Computed values

Task: estimate the ωB97M-V//ωB97X-D3(BJ) result for gaseous RhOI2⁻ (triplet, anion of: diiodooxorhodium) (remark: the singlet is spin-contaminated, so the true gap is probably about twice this).
Answer: electronic energy of the singlet relative to the triplet 0.26 eV

Q: What does B2GP-PLYP-D3(BJ)//ωB97X-D3(BJ) give for gaseous MoH2Cl3⁻ (triplet, anion of: trichlorodihydridomolybdenum) (remark: the singlet is spin-contaminated, so the true gap may differ much)?
A: The electronic energy of the singlet relative to the triplet is 0.31 eV.

Task: estimate the B2GP-PLYP-D3(BJ)//ωB97X-D3(BJ) result for gaseous Ti(O)H⁻ (triplet, anion of: hydridooxotitanium) (remark: the singlet is spin-contaminated, so the true gap is probably about twice this).
Answer: electronic energy of the singlet relative to the triplet 0.08 eV

Q: What does B2GP-PLYP-D3(BJ)//ωB97X-D3(BJ) give for gaseous WClBr4⁻ (triplet, anion of: tetrabromochlorotungsten) (remark: the singlet is spin-contaminated, so the true gap is probably about twice this)?
A: The electronic energy of the singlet relative to the triplet is 0.33 eV.

Q: What does r2SCAN-D4//ωB97X-D3(BJ) give for gaseous RuCl2(OH)⁺ (triplet, cation of: dichloro(hydroxo)ruthenium) (remark: the singlet is spin-contaminated, so the true gap is probably about twice this)?
A: The electronic energy of the singlet relative to the triplet is 0.29 eV.

Q: What does B2GP-PLYP-D3(BJ)//ωB97X-D3(BJ) give for gaseous RhH (name: rhodium monohydride) (remark: the singlet is spin-contaminated, so the true gap may differ much)?
A: The electronic energy of the singlet relative to the triplet is 0.25 eV.

Task: estimate the B2GP-PLYP-D3(BJ)//ωB97X-D3(BJ) result for gaseous MoFCl2⁺ (triplet, cation of: dichlorofluoromolybdenum) (remark: the singlet is spin-contaminated, so the true gap is probably about twice this).
Answer: electronic energy of the singlet relative to the triplet 0.27 eV

Q: What does PBE0-D3(BJ)//ωB97X-D3(BJ) give for gaseous BiCl2⁻ (triplet, anion of: bismuth dichloride)?
A: The electronic energy of the singlet relative to the triplet is 0.25 eV.

Q: What does ωB97M-V//ωB97X-D3(BJ) give for gaseous Ti(SH)3⁻ (triplet, anion of: tris(sulfanyl)titanium) (remark: the singlet is spin-contaminated, so the true gap is probably about twice this)?
A: The electronic energy of the singlet relative to the triplet is 0.29 eV.

Q: What does PBE0-D3(BJ)//ωB97X-D3(BJ) give for gaseous WSCl2 (name: dichlorosulfidotungsten) (remark: the singlet is spin-contaminated, so the true gap may differ much; a ground state's spin is unsure)?
A: The electronic energy of the singlet relative to the triplet is 0.15 eV.

Task: estimate the r2SCAN-D4//ωB97X-D3(BJ) result for gaseous TaI4⁻ (triplet, anion of: tantalum tetraiodide) (remark: the singlet is spin-contaminated, so the true gap is probably about twice this).
Answer: electronic energy of the singlet relative to the triplet 0.37 eV

Task: estimate the ωB97M-V//ωB97X-D3(BJ) result for gaseous AlMe(acac)⁻ (triplet, anion of: (acetylacetonato)(methyl)aluminium) (remark: the singlet is spin-contaminated, so the true gap is probably about twice this; a ground state's spin is unsure).
Answer: electronic energy of the singlet relative to the triplet 0.02 eV

Task: estimate the PBE0-D3(BJ)//ωB97X-D3(BJ) result for gaseous Bi(OH) (name: hydroxobismuth) (remark: the singlet is spin-contaminated, so the true gap is probably about twice this).
Answer: electronic energy of the singlet relative to the triplet 0.29 eV

Task: estimate the PBE0-D3(BJ)//ωB97X-D3(BJ) result for gaseous MoOCl(OiPr) (name: chloro(isopropoxo)oxomolybdenum) (remark: the singlet is spin-contaminated, so the true gap may differ much).
Answer: electronic energy of the singlet relative to the triplet 0.24 eV

Q: What does r2SCAN-D4//ωB97X-D3(BJ) give for gaseous ReF3 (name: rhenium trifluoride) (remark: the singlet is spin-contaminated, so the true gap is probably about twice this)?
A: The electronic energy of the singlet relative to the triplet is 0.30 eV.

Q: What does PBE0-D3(BJ)//ωB97X-D3(BJ) give for gaseous TaClBr2 (name: dibromochlorotantalum) (remark: the singlet is spin-contaminated, so the true gap may differ much; a ground state's spin is unsure)?
A: The electronic energy of the singlet relative to the triplet is 0.10 eV.

Task: estimate the ωB97M-V//ωB97X-D3(BJ) result for gaseous Re(O)H (name: hydridooxorhenium) (remark: the singlet is spin-contaminated, so the true gap is probably about twice this; a ground state's spin is unsure).
Answer: electronic energy of the singlet relative to the triplet 0.23 eV

Q: What does ωB97M-V//ωB97X-D3(BJ) give for gaseous Se(CF3)⁺ (triplet, cation of: (trifluoromethyl)selenium) (remark: the singlet is spin-contaminated, so the true gap is probably about twice this)?
A: The electronic energy of the singlet relative to the triplet is 0.42 eV.

Q: What does PBE0-D3(BJ)//ωB97X-D3(BJ) give for gaseous WO(NH2)⁺ (triplet, cation of: amidooxotungsten) (remark: the singlet is spin-contaminated, so the true gap may differ much; a ground state's spin is unsure)?
A: The electronic energy of the singlet relative to the triplet is 0.23 eV.

Task: estimate the r2SCAN-D4//ωB97X-D3(BJ) result for gaseous IrBr4⁻ (triplet, anion of: iridium tetrabromide) (remark: the singlet is spin-contaminated, so the true gap is probably about twice this).
Answer: electronic energy of the singlet relative to the triplet 0.21 eV

Task: estimate the PBE0-D3(BJ)//ωB97X-D3(BJ) result for gaseous RuMe(CO)⁺ (triplet, cation of: carbonyl(methyl)ruthenium) (remark: the singlet is spin-contaminated, so the true gap is probably about twice this).
Answer: electronic energy of the singlet relative to the triplet 0.36 eV

Task: estimate the ωB97M-V//ωB97X-D3(BJ) result for gaseous P(OH)2⁻ (triplet, in loosely held pieces, anion of: dihydroxophosphorus) (remark: a ground state's spin is unsure).
Answer: electronic energy of the singlet relative to the triplet 0.06 eV

Task: estimate the PBE0-D3(BJ)//ωB97X-D3(BJ) result for gaseous ReOF2⁻ (triplet, anion of: difluorooxorhenium) (remark: a ground state's spin is unsure).
Answer: electronic energy of the singlet relative to the triplet 0.08 eV

Q: What does PBE0-D3(BJ)//ωB97X-D3(BJ) give for gaseous MoCl(CO)3⁺ (triplet, cation of: tricarbonylchloromolybdenum)?
A: The electronic energy of the singlet relative to the triplet is 0.24 eV and the electronic energy of the quintet relative to the triplet is 0.45 eV.

Task: estimate the B2GP-PLYP-D3(BJ)//ωB97X-D3(BJ) result for gaseous N(OH) (name: hydroxonitrogen) (remark: the singlet is spin-contaminated, so the true gap may differ much).
Answer: electronic energy of the singlet relative to the triplet 0.44 eV

Q: What does PBE0-D3(BJ)//ωB97X-D3(BJ) give for gaseous WClBr3 (name: tribromochlorotungsten) (remark: the singlet is spin-contaminated, so the true gap is probably about twice this)?
A: The electronic energy of the singlet relative to the triplet is 0.32 eV.

Task: estimate the r2SCAN-D4//ωB97X-D3(BJ) result for gaseous ZrCp(NH2) (name: amido(cyclopentadienyl)zirconium) (remark: the singlet is spin-contaminated, so the true gap is probably about twice this).
Answer: electronic energy of the singlet relative to the triplet 0.17 eV

Task: estimate the r2SCAN-D4//ωB97X-D3(BJ) result for gaseous IrS3⁻ (triplet, anion of: iridium trisulfide) (remark: the singlet is spin-contaminated, so the true gap is probably about twice this).
Answer: electronic energy of the singlet relative to the triplet 0.23 eV

Task: estimate the ωB97M-V//ωB97X-D3(BJ) result for gaseous PbMe⁻ (triplet, anion of: methyllead) (remark: the singlet is spin-contaminated, so the true gap is probably about twice this).
Answer: electronic energy of the singlet relative to the triplet 0.17 eV

Q: What does PBE0-D3(BJ)//ωB97X-D3(BJ) give for gaseous Si(NHtBu)⁻ (triplet, anion of: (tert-butylamido)silicon) (remark: the singlet is spin-contaminated, so the true gap may differ much; a ground state's spin is unsure; the ion is at best metastable)?
A: The electronic energy of the singlet relative to the triplet is 0.08 eV.

Task: estimate the ωB97M-V//ωB97X-D3(BJ) result for gaseous ZrF(OH) (name: fluoro(hydroxo)zirconium) (remark: the singlet is spin-contaminated, so the true gap may differ much; a ground state's spin is unsure).
Answer: electronic energy of the singlet relative to the triplet 0.02 eV

Task: estimate the PBE0-D3(BJ)//ωB97X-D3(BJ) result for gaseous Zr(OtBu)⁻ (triplet, anion of: (tert-butoxo)zirconium) (remark: the singlet is spin-contaminated, so the true gap is probably about twice this).
Answer: electronic energy of the singlet relative to the triplet 0.26 eV